Simulation summary

Calculations on scission of surface-bound Mo(CH₂CHCHCH₂)(CH₂CHCCH₂) into surface-bound Mo(CH₂CHCHCH₂) and CH₂CHCCH₂ on Mo(110) predosed with O to 8.0 atoms/nm² (supercell area of 1.12 nm²) with rev-vdW-DF2 (remark: this method missed its lab check on clean surfaces' barriers; the layer rearranges into a higher form than its reference, and a lower one may exist; DFT didn't follow the whole path) yield an activation barrier from the adsorbed reactant of 1.25 eV and a reverse activation barrier from the separately adsorbed products of 1.21 eV.

Calculations on the reaction of MoO₂(CH₃O)Br with CH₃OH to form MoO₂(CH₃O)₂ and HBr in the gas phase with ωB97M-V//ωB97X-D3(BJ) (remark: this method missed its lab check on transition metals' reaction enthalpies) yield a reaction enthalpy at 298 K of 18.5 kJ/mol, a Gibbs energy of reaction at 100 °C and 1 bar of 26.5 kJ/mol, a Gibbs energy of reaction at 200 °C and 1 bar of 29.2 kJ/mol, a Gibbs energy of reaction at 300 °C and 1 bar of 31.8 kJ/mol and a Gibbs energy of reaction at 400 °C and 1 bar of 34.4 kJ/mol.

Calculations on the gas-phase protolysis MoCp2Cl2 + N2H4 → Mo(NH2NH)Cp2Cl + HCl with ωB97X-D3(BJ) yield a reaction entropy at 298 K and 1 bar of -28.1 J/(mol K) and a zero-point contribution to the reaction enthalpy of -14.3 kJ/mol.

Calculations on the reaction La-O-H* + ZnEt2 → La-O-ZnEt* + C2H6 (next cycle's ligand exchange; following O-H* + LaCp3 → O-La(C5H5)2* + CpH and then O-La(C5H5)2* + H2O → O-La(C5H5)(OH)* + CpH and then O-La(C5H5)(OH)* + H2O → O-La(OH)2* + CpH; the grafted La is bonded to two O and two OH of the surface) on α-cristobalite SiO₂(101) surface with 4.9 single silanol groups/nm² (cell area 1.63 nm²) with rev-vdW-DF2//r2SCAN+rVV10 (remark: r2SCAN+rVV10 missed its lab check on barriers; a higher saddle may lie on the way; the starting surface has a lower form) yield a transition-state energy (relative to the separated reactants) of -0.50 eV and a reverse barrier (from the adsorbed products) of 1.88 eV.

With r2SCAN molecular dynamics, we obtain for one impact of a neutral 5 eV H atom on bare TiN(100) (incident along the normal, on a line that passes 1.08 Å from N at the top and 1.12 Å from Ti 0.2 Å below the top, slab at 0 K, depths below the host's highest atom, negative above it) (remark: the total energy wasn't well conserved; one trajectory, not a mean; leaves out the loss to the electrons, which may be larger) a kinetic energy of the projectile (at 13 fs) of 0.45 eV, a kinetic energy of the projectile (at 15.2 fs) of 3.02 eV, a kinetic energy of the projectile (at 19.7 fs) of 3.86 eV, a kinetic energy of the projectile (at 22 fs) of 3.83 eV, a kinetic energy of the projectile (at 24.3 fs) of 3.92 eV and a kinetic energy of the projectile (at 28.9 fs) of 3.72 eV.

With r2SCAN on r2SCAN+rVV10 geometries, we obtain for one N2 molecule in Hf₂Si₂O₅N₂ (amorphous) (at the bottleneck of one simulation cell, centered 1.81 Å from the nearest atom of the unperturbed glass, shortest guest–host contact N···Hf 2.11 Å) (remark: not checked against measurements; a learned potential made the glass; bonds of the glass change; for the intact gas, which may also react with the glass) a barrier to permeation (highest point of the easiest path through the glass, relative to the free gas) of 4.27 eV and a barrier to diffusion (highest point of the easiest path through the glass, relative to the lowest site) of 3.02 eV.

Calculations on Si(Ga)-Hᵢ in cubic GaP (charge +1, spin 1/2, about C3v symmetry, nucleus: Ga with 4 P at 2.34 to 2.35 Å, 2.34 Å from the atom with the most spin, mean of 3 alike) with PBEsol on HSE06 geometries (remark: this charge is never the stable one) yield a net spin on the atom (in its Voronoi cell) of 0.006 electrons.

With PBEsol on HSE06 geometries, we obtain for In(Hf)-Hᵢ in baddeleyite-type HfO₂ (charge -1, spin 1/2, about C1 symmetry, nucleus: Hf with 7 O at 2.04 to 2.26 Å, 5.65 Å from the atom with the most spin) (remark: this charge is never the stable one) a net spin on the atom (in its Voronoi cell) of 0.013 electrons.

Calculations on gaseous Ge(O)H (name: hydridooxogermanium) with binary-encounter-Bethe (BEB) theory on G0W0 levels//ωB97X-D3(BJ) (remark: not checked against measurements) yield an electron energy at the peak of the ionization cross section of 71 eV.

With ωB97M-V//ωB97X-D3(BJ), we obtain for the gas-phase dissociative ionization e⁻ + PMe2(OiPr) → PMe(OiPr)⁺ + CH3 + 2 e⁻ (remark: not checked against measurements) a thermochemical threshold energy at 0 K of 9.85 eV.

With LAK ΔSCF on r2SCAN geometries, we obtain for an O atom (neighbours In at 2.09 Å (which has 5 O), In at 2.22 Å (6 O), In at 2.29 Å (6 O), In at 2.31 Å (6 O)) in amorphous indium zinc oxide with an atomic In:Zn ratio of 1:2 (defect-free, melt-quenched sample 6) (remark: not checked against measurements; a learned potential made the glass) a core-level O 1s binding-energy shift (relative to its element's mean in the defect-free film) of -0.23 eV.

Calculations on an ordered monolayer of the thiol C6H5F9S (R-SH → RS* + ½ H2, R = 1H,1H,2H,2H-perfluorohexyl) on unmodified tantalum (110) (Γ = 2.61 molecules nm⁻², 1/cell) with rev-vdW-DF2 (remark: this kind of calculation missed its lab check) yield a monolayer thickness (from the uncoated surface's top atom to the molecules', not counting H) of 8.1 Å.